First-principles data

## CoNi2Zn [I4/mmm], (100) surface, 3.5 Å film
r2SCAN+rVV10 results
magnetization M: 0.76 μB per atom

## CrPdAg<sub>2</sub> [P4/mmm, no. 123]
GGA-PBEsol results
magnetization M: 1.06 μB per atom

## MoCo<sub>2</sub>Pt [I-4m2, no. 119], (100) surface plane, 3.7 Å thick film
GGA-PBEsol results
remark: doubtful: this method may have relaxed the cell to another structure than the given one
magnetization M: 0.50 μB per atom

## LaNiO<sub>3</sub> [R-3c, no. 167], (11-20) surface plane, 5.4 Å thick film
AM05 results
magnetization M: 0.21 μB per atom

## DyFeSi [P4/nmm, no. 129]
HSE results
magnetization M: 1.85 μB per atom
expt.: saturation moment per atom = 1.73 μB (PbFCl type)

## Cr<sub>2</sub>O<sub>3</sub> (chromium sesquioxide), (010)-oriented film, ≈8 Å thick, Cr → Al substitution at the outermost Cr sites
GGA-PBEsol results
magnetization M: 0.60 μB per atom

## VSnO<sub>2</sub> [R-3m, no. 166], (11-20) surface plane, 7.6 Å thick film
HSE03 results
magnetization M: 0.38 μB per atom

## U<sub>2</sub>Pd<sub>2</sub>Sn [P4/mbm, no. 127], (100) surface plane, 7.4 Å thick film
r²SCAN results
magnetization M: 1.18 μB per atom

## CoPd2 [Immm], (001) surface, 12.1 Å film
AM05 results
magnetization M: 0.91 μB per atom

## Nb<sub>4</sub>VSn<sub>2</sub> [R-3m, no. 166], (0001) surface plane, 13.1 Å thick film
HSE results
magnetization M: 0.07 μB per atom

## TiTa2Te4 [C2/m], (110) surface, 6.9 Å film
GGA-PBEsol results
magnetization M: 0.16 μB per atom

## LaCo<sub>2</sub>SiN [Cmcm, no. 63]
HSE results
magnetization M: 0.76 μB per atom